Computed values

formula; symmetry; case; functional; remark; result
C3H6NO3⁻ binding to [Ce(H2O)8]³⁺ in water to give [Ce(C3H6NO3)(H2O)6]²⁺ with release of 2 H2O; -; ligand, in any protonation state: L-serinate; ωB97M-V/SMD//B3LYP-D4 with 12 explicit outer waters; "this method missed its lab check; the method's mean absolute error on like measurements is 2.5 log units"; "log₁₀ K_bind (25 °C) 6.7; ΔG° of reaction at 25 °C -38.1 kJ mol⁻¹"
the gas-phase oxidative addition MoCl4 + H2S → MoH(SH)Cl4; -; -; PBE0-D3(BJ)//ωB97X-D3(BJ); the same calculation in ωB97M-V missed its lab check on activation energies; enthalpy of the singlet transition state relative to the separated reactants at 298 K 102.4 kJ mol⁻¹
amorphous Si2N2O network; -; reaction Si-N + HCl → Si-Cl + H-N of one molecule with one Si-N bond, at one 1.72 Å bond picked as typical, with the attacked Si bonded to 4 N, and the leaving N to 3 Si at angles of 118° and 128° to the bond; r2SCAN+rVV10; "this method missed its lab check on reaction energies; a learned potential made the glass; other bonds change too; the molecule splits at another bond first; the attacked bond doesn't fully break"; energy change on reaction, starting from the free gas and the gas-free glass (negative when favoured) 1.36 eV
an extra Zr atom in amorphous Ru72B28; -; relaxed from the largest voids, mean over sites; RPBE on r2SCAN geometries; "not checked against measurements; a learned potential made the glass; some hops don't start from their lowest state; other atoms move most in some hops"; E_sol(TS) of the lowest-barrier hop, ref. bulk Zr 1.10 eV
Al3Sc; Pm-3m, cubic; unsupported 3.07-nm-thick nanosheet with (111) faces, made, 13 atomic layers, with 3.5 O atoms/nm² adsorbed in an ordered layer on the top face; RPBE on rescaled r2SCAN geometries; this method missed its lab check on elements' work functions; electron work function W, mean of the top and bottom sides 4.14 eV
gaseous ZrF4(NHMe2); -; name: (dimethylamine)tetrafluorozirconium; binary-encounter-Bethe (BEB) theory on G0W0 levels//ωB97X-D3(BJ); not checked against measurements; "peak total electron-impact ionisation cross-section 16.4 Å²; peak position of the electron-impact ionization cross section 98 eV"
alpha-GeSe; Pnma; Pt on Ge's site; r2SCAN+rVV10; -; "shortest Pt–Ge separation, defect charge 0 2.43 angstrom; Pt off-site displacement, q = 0 1.51 angstrom; shortest Pt–Ge separation, defect charge -2 2.47 angstrom; Pt off-site displacement, q = -2 1.10 angstrom; shortest Pt–Ge separation, defect charge -3 2.42 angstrom; Pt off-site displacement, q = -3 1.08 angstrom"
zinc-blende Si0.5Ge0.5; -; Ag substituting for Si (Ag_{Si}), an ordered alloy, charge -2, spin 1/2, about C1 symmetry, nucleus: Ge with 3 Si at 2.36 to 2.40 Å and 1 Ag at 2.46 Å, 3.93 Å from the atom with the most spin; PBEsol on HSE06 geometries; the isotropic part lacks core polarization; "⁷³Ge isotropic HF parameter a -23.7 MHz; anisotropic ⁷³Ge hyperfine coupling constant b (A∥ = a + 2b) -4.17 MHz"
reaction Ru(acac)2(CO)2* → Ru(acac)(CO)2* + acac* on Al-terminated RuAl(100) precovered with 14.9 Al per nm²; -; 1.61 nm² cell, acac: acetylacetonate; r2SCAN+rVV10//rev-vdW-DF2; "the same calculation in rev-vdW-DF2 missed its lab check on clean surfaces' barriers; the program warned about an electronic state; an adsorbed state may be short-lived; the layer is metastable; DFT didn't follow the whole path"; forward barrier E_a,fwd, referenced to the adsorbed reactant 0.36 eV
Pca2₁ ZrO2 with 6.25% Ca on cation sites, compensated by vacancies on 3.12% of O sites; -; clamped to the polar phase's (001) plane at 0% biaxial strain, in its own lowest orientation, one quasi-random Zr30Ca2O62 cell; r2SCAN+rVV10; the best-oriented polar phase is strongly distorted; "Bader charge of Ca (average) 1.60 e; Bader charge of Zr (average) 2.69 e; Bader charge of O (average) -1.35 e"
monoclinic ZrO2; P21/c; C on O's site next to Ta on Zr's site, charge 0, spin 1/2, on the O site with 4 Zr at a mean 2.21 Å, about C1 symmetry, nucleus: O with 4 Zr at 2.15 to 2.27 Å, 2.76 Å from the atom with the most spin; r2SCAN on HSE06 geometries; this charge is never the stable one; "¹⁷O quadrupole coupling constant -0.71 MHz; spin density integrated over the atom's Voronoi cell 0.021 electrons"
hydroxylated (0001) surface of hexagonal La2O3 with 10.0 OH groups per nm²; -; "surface O atom (bonded to H and La, and to Ta of the adsorbate; donating an H bond to O; 0.3 Å above the adsorbate-free surface's top heavy atom) beside the adsorbed product of the step O-Ta(NMe2)4* + H2O → O-Ta(NMe2)3(OH)* + HNMe2 (earlier: Ta(NMe2)5 binds at O-H and loses NMe2 as HNMe2), coverage 0.83 per nm²"; r2SCAN ΔSCF on r2SCAN+rVV10 geometries; "its lab check passed, but had no case like this; one of several forms of this termination; the surface is metastable, as it has a lower form; the substrate's O line converged slowly; the product may have lower forms; a little less sure, as it converged slowly"; "ΔBE(O 1s) vs. the substrate peak 2.23 eV; core-hole screening contribution to the O 1s BE shift relative to the substrate signal 1.13 eV"
CCCHC(CF2)O adsorbed on Al/Cu-terminated θ-CuAl2(101); -; -; rev-vdW-DF2; -; length of the C–F bond in the adsorbed state 1.33 angstrom
H12Si108 model of a-Si:H with 10% H; -; reaction Si-H + H2S → Si-SH + H2 of one molecule with one Si-H bond, at one 1.5 Å bond picked as typical, with the attacked Si bonded to 1 H and 3 Si, and the leaving H to 1 Si; transition-state theory on r2SCAN+rVV10; "not checked against measurements; a learned potential made the glass; other bonds change too; may be several orders of magnitude too high; includes the molecule's move from another atom, where it may react more easily; no tunnelling or back reaction"; log10 of the rate constant in s⁻¹ from the pre-reaction complex at 25 °C -23.7
Br diffusion along the coincident-site Rh(111)/Al2O3(0001) heterointerface (Al-terminated α-Al2O3); -; matched at 3:1 surface cells, rotated by 30°, Al2O3 strained by -2.2% and -2.2%; RPBE; "the same calculation in r2SCAN missed its lab check; an idealized interface; the cell's two interfaces act on each other across the thin layer"; "E(substitutional Br) − E(most stable Br state there) 0.48 eV; energy of the Br–vacancy complex on Rh sites above the most stable Br configuration there 0.00 eV"
ordered Hf0.5Zr0.5O2; Pc, monoclinic; S substituting for O (S_{O}), polar orthorhombic phase, Hf and Zr in alternate (001) planes, charge +1, spin 1/2, on the O site with 2 Hf and 1 Zr at a mean 2.11 Å, about C1 symmetry, nucleus: O with 2 Hf at 2.05 to 2.26 Å and 1 Zr at 2.17 Å, 2.74 Å from the atom with the most spin; hybrid DFT (HSE06); this charge is never the stable one; local p-channel spin population (PAW-sphere projection) 0.092 electrons
nitrogen-vacancy–hydrogen complex near the interface of Al2O3-capped GaN(0001); -; 1.5 Å into the GaN from interface 1, the Ga face, (0001), of GaN against Al2O3; HISS; "one site in one model; includes a wider rearrangement of the stack; its depth differs with its charge; not checked against measurements"; "detachment energy of hydrogen as a free atom, with the charge state staying at 0 2.68 eV; detachment energy of hydrogen as a free atom, with the charge state staying at -1 1.85 eV; detachment energy of hydrogen as a free atom, with the charge state staying at -2 2.55 eV; binding energy relative to an isolated H atom with the Fermi level at the conduction band minimum of GaN (positive = bound) 1.86 eV"
Ru; P6_3/mmc, hexagonal; Mo_Ru-O_i pair, 96-site supercell, 1.92 Å apart, sharing no host neighbours, O beside 3 Ru; PBEsol on rescaled r2SCAN geometries; not checked against measurements; pair binding energy (positive when binding is favorable) 0.483 eV
amorphous form of Ga2O3; -; O atom (bonded to 3 Ga at 1.90 to 1.98 Å), defect-free, quenched sample 8; DFT (r2SCAN); "such values missed their lab check; a learned potential made the glass"; "¹⁷O quadrupole coupling C_Q (eQV_zz/h) 5.51 MHz; EFG asymmetry parameter η 0.49"
SiH3CH3* → SiH2CH3* + H* on I-precovered, Si-terminated TaSi2(10-12) (6.5 I/nm²); -; 1.53 nm² cell; r2SCAN+rVV10//rev-vdW-DF2; "the same calculation in rev-vdW-DF2 missed its lab check on clean surfaces' barriers; the barrier may be far too high, as the path may not begin at the reactant's lowest pose; the surface itself rearranges; the layer rearranges into a higher form than its reference, and a lower one may exist; the search may have missed a lower arrangement of the layer; the barrier may be far too high, as the top wasn't joined to the reactant; getting through the layer probably has a higher barrier; no saddle, as the path falls straight to the products"; E_a,app along the proposed path (gas-phase reactant as reference) 1.03 eV
rutile SnO2; -; Sc substituting for Sn (Sc_{Sn}), net spin 2 μB at charge +1 and 1 μB at charge 0; DD-r2SCAN; such values missed their lab check; "accepting-mode phonon energy ħΩ for charge state +1, along the +1/0 configuration coordinate 28 meV; lattice relaxation energy in charge state 0, starting from the relaxed structure of charge state +1 1.40 eV; Huang–Rhys factor for lattice relaxation after the charge-state change +1 → 0, evaluated in charge state 0 39; accepting-mode phonon energy ħΩ for charge state 0, along the +1/0 configuration coordinate 32 meV; PL FWHM (0 K, electron capture, initial charge +1) 0.55 eV"
the reaction HCN* → CH* + N* on Si-terminated tetragonal WSi2(112) precovered with 12.1 N per nm²; -; 1.24 nm² cell; rev-vdW-DF2; "not checked against measurements; the surface itself rearranges; the layer rearranges into a lower form than its reference; the layer rearranges into a higher form than its reference, and a lower one may exist; the layer has a lower arrangement that the search missed; may include a further rebuilding of the surface"; Δ_rE for separately adsorbed species -0.38 eV
fluorine-terminated m-HfO2(001) with a bridging F density of 7.6 nm⁻²; -; "surface Hf atom (bonded to 4 O and 2 F, and to O of the adsorbate; 1.1 Å below the adsorbate-free surface's top heavy atom) beside intact adsorbed O3, coverage 0.95 per nm²"; r2SCAN on r2SCAN+rVV10 geometries; "one of several forms of this termination; the surface is metastable, as it has a lower form"; "Bader charge on Hf in the ground state 2.66 e; Q_Bader of Hf (final state, incl. core-hole charge) 2.83 e"
zinc-blende GaP; F-43m; O on P's site next to a vacancy of Ga, charge -1, spin 1/2, about C1 symmetry, nucleus: Ga with 4 P at 2.36 to 2.41 Å, 5.58 Å from the atom with the most spin; DD-PBE0 on HSE06 geometries; -; spin density integrated over the atom's Voronoi cell 0.028 electrons
amorphous SiO2 with 4.1 OH per nm²; -; "band of the rock of CH3 bonded to Si (mixed with the antisymmetric Si-C stretch of CH3 bonded to Si; the 3rd highest in wavenumber of 3 such; one mode per cell) at the reacting site after the step O-H* + SiMe3(OMe) → O-SiMe2(OMe)* + CH4, 1.5 nm² cell"; r2SCAN+rVV10; "such values missed their lab check in r2SCAN+rVV10; one small patch, and a learned potential made the glass; the product may have lower forms"; "harmonic frequency ω 693 cm-1; harmonic band position after H → D exchange 554 cm-1"
amorphous 2:3:1 indium-gallium-zinc oxide; -; "O atom (of a hydroxyl; neighbours Ga at 1.85 Å (which has 4 O), In at 2.21 Å (6 O); H at 1.000 Å; 1.0 Å from the defect) at interstitial H (charge +1; as a hydroxyl; nearest metals Ga at 2.4 Å, In at 2.6 Å, In at 2.9 Å, Zn at 3.0 Å and Ga at 3.1 Å), 1 eV broadening, energy scale calibrated to ZnO's measured peak"; r2SCAN with a full core hole; "such values missed their lab check; a learned potential made the glass; includes a lasting rearrangement of the glass"; "rising-edge energy at 0.25 Mb in the O K-edge absorption spectrum 533.31 eV; E_centroid (O K-edge XAS, 528–548 eV) 539.64 eV; energy of the 1st of 3 peaks in the oxygen K-edge X-ray absorption spectrum 535.7 eV; photon energy of O K-edge absorption peak 2 of 3 538.3 eV; O K-edge photoabsorption peak location (no. 3 of 3) 543.6 eV"
Ta; P4_2/mnm, tetragonal; B interstitial migration, in the fastest direction, within the (001) plane, under 1 bar each of B2H6 and H2, as if the solution stayed dilute and no compound formed; r2SCAN + harmonic transition-state theory; "this method missed its lab check on diffusivities; beyond the dilute limit, so only a formal value"; "log10 permeability in atoms/(m·s) at 100 °C 19.8; log10 permeability in atoms/(m·s) at 400 °C 23.4; log10 permeability in atoms/(m·s) at 800 °C 25.2"
TaP; I4_1md, tetragonal; unsupported 0.57-nm-thick nanosheet with (001) faces, made, 4 atomic layers, unlike faces with the top one Ta-terminated, with 9 O atoms/nm² adsorbed in an ordered layer on the top face, 300 K, current along the less conductive in-plane <100> axis, by projection on atomic spheres; DFT (r2SCAN); -; "ballistic conductance fraction on the O adatoms 5.6 %; layer-resolved ballistic conductance fraction (layer 1 from the top, Ta plane) 43.1 %; layer-resolved ballistic conductance fraction (layer 2 from the top, P plane) 3.7 %; layer-resolved ballistic conductance fraction (layer 3 from the top, Ta plane) 32.8 %; layer-resolved ballistic conductance fraction (layer 4 from the top, P plane) 14.8 %"
intralayer interstitial H_i in unsupported monolayer GaS; -; -; r2SCAN+rVV10; not checked against measurements; formation energy for charge state q = 0, with H2 gas as the source 1.59 eV
zinc-blende GaAs; -; Si–S complex (Si_{As}–S_{As}), charge 0, atom: Ga with 1 Si at 2.37 Å, 2 As at 2.46 Å and 1 S at 2.54 Å, 2.4 Å from the defect; DFT (r2SCAN); -; "ground-state Bader charge of Ga 0.54 e; Δq_Bader(Ga) relative to the pristine bulk -0.13 e"
hexafluoroacetylacetone (enol) adsorbed on Si(100)-(2×1), with one F on each dimer atom; -; coverage 0.85 per nm², reacted: 1 of its O on 1 Si, 1 of its C on 1 Si, inserted into a surface bond, and in the adsorbate 1 O-H bond opened and 1 O-H bond formed, and in the surface 1 Si-Si bond opened; ωB97M-V//r2SCAN+rVV10; "not checked against measurements; other products may be lower"; adsorption energy with surface reaction, referenced to the gas-phase molecule (exothermic negative) -1.82 eV
AlN in the flat-layer P6_3/mmc-type hexagonal structure (planarity imposed), with Zn on 16.7% and Ti on 16.7% of cation sites; -; clamped to the wurtzite phase's (0001) plane at +3% biaxial strain, one quasi-random Al32Zn8Ti8N48 cell; DFT (PBEsol); not checked against measurements; total energy difference with respect to the wurtzite-phase film 114.8 meV per formula unit